Calculated properties

Sb3Se2 (R-3m) by r2SCAN+rVV10 => magnetic moment per atom 0.0 μB/atom
hexagonal yttrium orthoaluminate (P6_3cm) by DFT (r2SCAN) => D_calc 4.66 g/cc, energy relative to the most stable decomposition products 95 meV per atom; vs measured: YAlO3 (Pnma): density = 5.37 g/cm³ (298 K, Ce-activated)